DFT results

r²SCAN predicts that triclinic AlGaInAsSb2 (P1) has a calculated bandgap of 0.73 eV. HISS predicts that BaSrPtZn (R3m) has a density of states N(E) averaged over approximately EF ± 0.4 eV of 0.580 states/eV per atom. PBEsol predicts that trigonal InB3N4 (P3m1) has an elastic modulus C33 of 613.6 GPa, an elastic modulus C44 of 131.6 GPa, a νH of 0.258, a polycrystalline longitudinal sound velocity of 9.310 km s⁻¹, a transverse sound velocity vt of the polycrystalline aggregate of 5.316 km s⁻¹ and a θD^el of 884.0 K. PBEsol gives Zr-site Hf in tetragonal PdTiZr (P4/nmm) (1 out of 8) a density of states N(E) averaged over approximately EF ± 0.4 eV of 0.819 states/eV per atom. PBEsol predicts that Ti-site vanadium in tetragonal InPt9Ti2 (P4/mmm) (1 out of 4) has a substitution energy of 1.90 eV. LDA gives orthorhombic SnMgKRbTe4 (I222) a V/N of 32.5 Å^3/atom. r²SCAN gives a neutral vacancy on the Ir sublattice (site 2 of 3) in tetragonal ZnIr5W4 (P4/mmm) (40 atoms per supercell, pure elements as reference) an energy of formation of 3.89 eV. PBEsol+D3(BJ) predicts that trigonal Bi4InSe7 (P-3m1) (remark: doubtful: the average over energy may be far from the value at the Fermi level itself, and can even change the other way) has a density of states N(E) averaged over approximately EF ± 0.4 eV of 0.239 states/eV per atom. LDA predicts that the (010) monoclinic Mo2TiHfN4 surface (C2/m) (slab thickness = 7.2 Å) (remark: doubtful: it includes the strain energy of another functional's geometry) has a surface formation energy of 2.86 J m-2. r²SCAN gives a neutral vacancy on the Sr sublattice (5-fold site) in hexagonal SnAl5Ca2Sr3 (P-6m2) (calculated in a cell of 33 atoms) a density of states N(E) averaged over approximately EF ± 0.4 eV of 0.436 states/eV per atom. r²SCAN gives the (010) orthorhombic RhSr2BaO5 surface (Immm) (slab thickness = 5.9 Å) a ⟨dNN⟩ of 2.125 angstrom, a film thickness measured between the outermost atomic centers of 4.992 angstrom and a smallest interatomic separation of 1.941 angstrom. r²SCAN predicts that a neutral vacancy on the Br sublattice in rhombohedral Hg2NaKBr6 (R-3) (calculated in a cell of 40 atoms) has an average outward breathing displacement of the defect's nearest neighbours of 0.216 angstrom and a greatest distance moved by any host atom of 1.156 angstrom. PBEsol gives rhombohedral GaFeRuMn (R3m) a density of states N(E) averaged over approximately EF ± 0.4 eV of 0.621 states/eV per atom and a largest local magnetic moment (spin contribution) of 2.402 Bohr magnetons. BEEF-vdW gives the (010) orthorhombic Nb3AsP2 surface (Fdd2) (slab thickness = 10.7 Å) (remark: doubtful: it includes the strain energy of another functional's geometry) a surface formation energy of 2.01 J m-2. PBEsol gives YHf2N3 (P-3m1) (remark: without LO-TO splitting) an ω_max(Γ) of 534 cm⁻¹. rVV10 gives hexagonal BiGaBa6Sb (P-6) (remark: doubtful: it includes the strain energy of another functional's geometry) an enthalpy of mixing ΔH_mix from the P-62m end members Ba6GaSb2 and Ba6GaBi2 of 0.325 meV/atom.